{"compound": "ordered Ta₀.₅Nb₀.₅Ru", "space_group": "P4mm", "system": "+4.5% equibiaxial strain in (110), other strain components zero", "method": "PET-OMat-S (machine-learned potential)", "strain energy [meV atom⁻¹]": 88.94, "mean in-plane normal stress in the tension-positive convention [GPa]": 17.54}
{"compound": "ordered Mg₀.₅Zn₀.₅GeO₂", "space_group": "Pm", "system": "Pm configuration, 50% heteroatomic pairs", "method": "DFT-r2SCAN", "V/N [A^3/atom]": 14.4}